We ran r2SCAN+rVV10 on a rearranged form of bare monoclinic ZrO2(001), after replacing 8.4 O per nm² by S (surface unit cell of 1.07 nm²) (remark: a rebuilt layer, which a real surface needn't reach; from a provisional projection) and found that its pre-modification mean ICOHP of the back bonds to O that survive, at surface Zr that becomes bonded to 2 added S is -3.82 eV and its mean ICOHP per intact Zr–O back bond in the modified surface, surface Zr carrying 2 added S is -3.79 eV.